DFT results

At the r²SCANh level, CsCl-type TlCl shows a net magnetization of 0.00 μ_B/atom. According to r2SCAN meta-GGA, La2YMn3P3O3 [Pmmn] has a net magnetization of 0.00 μ_B/atom.